{"formula": "monoclinic Y2O3", "sg": "C2/m", "case": "(001) surface, 5.6 Å film", "experimental value": "Y2O3 (monoclinic, C2/m): mean surface energy 2.78 J/m² (surface enthalpy)", "xc": "SevenNet-0 (machine-learned potential)", "surface energy γ [J/m²]": 1.53}
{"formula": "ε-nickel nitride", "case": "(11-20)-oriented surface, slab thickness = 4.5 Å", "xc": "HSE06", "electronic DOS in a window of about ±0.2 eV centered on the Fermi energy [states/eV per atom]": 0.493}
{"formula": "galena (PbS)", "sg": "Fm-3m", "experimental value": "band gap 0.42 eV (NaCl type, 300 K, direct)", "xc": "r²SCAN", "calculated widest band gap in the vicinity of the Fermi level [eV]": 0.700, "calculated occupied-unoccupied gap [eV]": 0.700}
{"formula": "InPd4Sb3", "sg": "Imm2", "case": "(010) surface, 11.2 Å film", "xc": "r²SCAN", "remark": "doubtful: the cells may differ in a second way, such as a distortion that only some of them made, so their differences needn't come from the stated change", "slab thickness d between the centres of the outermost atoms [Å]": 11.08}
{"formula": "SrAlNbO5", "sg": "C2/c", "case": "neutral Al vacancy, 32-atom cell", "xc": "rVV10", "net spin magnetisation per cell [μ_B]": 1, "largest atomic spin magnetic moment [μ_B]": 0.549}
{"formula": "Cd3S2Te", "sg": "Imm2, #44", "case": "(010)-oriented surface, slab thickness = 12.8 Å", "xc": "HSE06", "E_vac − E_CBM [eV]": 3.98}
{"formula": "CrAl", "sg": "P4/nmm", "case": "neutral Al vacancy, 32-atom cell", "xc": "r²SCAN", "electronic DOS in a window of about ±0.4 eV centered on the Fermi energy [states/eV per atom]": 0.617}
{"formula": "Hf2TiS6", "case": "neutral S-on-Hf antisite in a sheet, 36-atom cell", "xc": "HSE06", "calculated widest band gap in the vicinity of the Fermi level [eV]": 1.893, "calculated occupied-unoccupied gap [eV]": 1.893}
{"formula": "TiAgIn", "sg": "C2/m", "xc": "WC", "electronic DOS in a window of about ±0.2 eV centered on the Fermi energy [states/eV per atom]": 0.750, "spin polarization ratio near the Fermi energy [%]": -25.43, "largest atomic spin magnetic moment [μ_B]": 0.454}
{"formula": "Ga2AuIrLa", "sg": "P4/nmm, #129", "case": "(100)-oriented surface, slab thickness = 8.6 Å", "xc": "HSE06", "remark": "doubtful: it includes the strain energy of another functional's geometry", "surface energy γ [J/m²]": 1.04}
{"formula": "AlZn2Ti5", "sg": "I4/mmm, #139", "xc": "BEEF-vdW", "remark": "doubtful: it includes the strain energy of another functional's geometry", "E_form [eV per atom]": -0.23}
{"formula": "CdGePAs", "sg": "C2, #5", "case": "In substituting for Ge, 1 out of 10", "xc": "WC", "calculated widest band gap in the vicinity of the Fermi level [eV]": 0.209, "calculated occupied-unoccupied gap [eV]": 0.000}
{"formula": "Ge5Si", "sg": "P31m", "case": "C substituting for Si, 1 in 6", "xc": "r²SCAN", "lattice parameter along the a axis [Å]": 6.813, "unit-cell parameter c [Å]": 6.468, "⟨d⟩ from the doped site to its 4 NNs [Å]": 2.071, "relative change in volume per atom [%]": -2.767}
{"formula": "In4N3As", "sg": "Pmm2, #25", "case": "Ge substituting for In (next to 2 N), 1 out of 16", "xc": "r²SCAN", "lattice parameter along the a axis [Å]": 3.713, "lattice parameter b [Å]": 7.438, "unit-cell parameter c [Å]": 5.207, "⟨d⟩ from the doped site to its 2 NNs [Å]": 1.968, "relative change in volume per atom [%]": -1.055}
{"formula": "PdTa3", "sg": "Cmmm, #65", "xc": "HSE06", "electronic DOS in a window of about ±0.2 eV centered on the Fermi energy [states/eV per atom]": 0.775, "mean Fermi speed [10⁵ m/s]": 4.776}
{"formula": "Hf2Pt", "sg": "Fd-3m", "case": "Sc substituting for Hf (14-fold site), 1 in 16", "xc": "HSE06", "remark": "doubtful: it includes the strain energy of another functional's geometry", "substitutional energy [eV]": -0.29}
{"formula": "Ni2PtCo", "sg": "P4mm, #99", "case": "(110)-oriented surface, slab thickness = 5.5 Å", "xc": "HSEsol", "electronic DOS in a window of about ±0.2 eV centered on the Fermi energy [states/eV per atom]": 0.318, "spin polarization ratio near the Fermi energy [%]": -20.43, "largest atomic spin magnetic moment [μ_B]": 2.396}
{"formula": "Ga2AlMn6B6", "sg": "C2/m, #12", "xc": "PBEsol", "average nearest-neighbor distance around Al (CN = 2) [Å]": 2.277, "average nearest-neighbor distance around Ga (CN = 2) [Å]": 2.310}
{"formula": "LaZnSi", "sg": "P-6m2", "xc": "OFR2", "electronic DOS in a window of about ±0.4 eV centered on the Fermi energy [states/eV per atom]": 0.624}
{"formula": "AsNbO4", "sg": "P-1, #2", "case": "nanosheet, 2 monolayers", "xc": "rVV10", "E_vac − E_CBM [eV]": 3.63}
{"formula": "Pt3SnS8", "sg": "P2/m, #10", "case": "nanosheet, 1 ML", "xc": "rVV10", "E_form [eV per atom]": -0.39}
{"formula": "wolframite-type GaTaO4", "sg": "P2/c", "case": "(001) surface, 12.4 Å film", "xc": "LDA", "remark": "doubtful: it includes the strain energy of another functional's geometry", "surface energy γ [J/m²]": 1.83}
{"formula": "Mo2Nb", "sg": "I4/mmm, #139", "case": "(110)-oriented surface, slab thickness = 9.0 Å", "xc": "BLYP", "calculated bandgap energy [eV]": 0.00}
{"formula": "AgSnBi", "sg": "F-43m", "case": "neutral Sn interstitial, 24-atom cell, from the pure elements", "xc": "HSE06", "remark": "doubtful: it includes the strain energy of another functional's geometry", "ΔEf [eV]": 1.15}
{"formula": "AlSc3Y2N6", "sg": "C2, #5", "case": "neutral vacancy on the Y sublattice (site 1 of 2), supercell of 48 atoms", "xc": "HSE06", "remark": "doubtful: the moment doesn't fit the electron count, so bands are partly filled on this k-mesh", "calculated widest band gap in the vicinity of the Fermi level [eV]": 0.952, "calculated occupied-unoccupied gap [eV]": 0.000, "net spin magnetisation per cell [μ_B]": 2, "largest atomic spin magnetic moment [μ_B]": 0.628}
{"formula": "titanium aluminide", "sg": "R-3m, #166", "xc": "PBEsol+DMFT", "maximum dynamically screened moment of a d shell in the paramagnetic state [μ_B]": 0.192, "largest instantaneous d-shell moment m_inst [μ_B]": 1.666, "m*/m_band": 1.150}
{"formula": "indium tantalate", "sg": "C2, #5", "xc": "LDA", "remark": "doubtful: it includes the strain energy of another functional's geometry", "E_form [eV per atom]": -2.73}
{"formula": "Co3Al2NiPt4", "sg": "Amm2, #38", "xc": "r²SCAN", "bulk modulus K [GPa]": 200}
{"formula": "ZnRhSr2", "sg": "R3m, #160", "case": "(11-20)-oriented surface, slab thickness = 4.3 Å", "xc": "r²SCAN", "remark": "doubtful", "electron work function [eV]": 2.75}
{"formula": "Fe13Si2", "sg": "P-1, #2", "xc": "r²SCAN", "electronic DOS in a window of about ±0.4 eV centered on the Fermi energy [states/eV per atom]": 0.560, "spin polarization ratio near the Fermi energy [%]": -31.45, "largest atomic spin magnetic moment [μ_B]": 2.720}
{"formula": "CuAgSr", "sg": "P-6m2, #187", "xc": "PBEsol", "bulk modulus K [GPa]": 48}
{"formula": "Pt3Np", "sg": "P63/mmc, #194", "case": "neutral vacancy on the Np sublattice (site 1 of 2), neptunium-rich, 32 atoms/cell", "xc": "r2SCAN-L", "remark": "doubtful: it includes the strain energy of another functional's geometry", "ΔEf [eV]": 5.28}